First-principles data

compound  symmetry  theory  result
Ba2Pd2In  Cmmm  r²SCAN  nearest neighbours (Pd–In) 2.80 Å; nearest neighbours (Ba–Pd) 3.26 Å
tetragonal Bi2Sr5O2  P4/mmm, #123  r2SCAN+rVV10  nearest neighbours (Sr–O) 2.41 Å; nearest neighbours (Sr–Bi) 3.36 Å
trigonal AlZnAgF6  P-31c, #163  r²SCAN  electron effective mass 0.55 electron masses
trigonal ULi2Rb3Br9  P-3m1, #164  r2SCAN+U  formation energy -1.82 eV per atom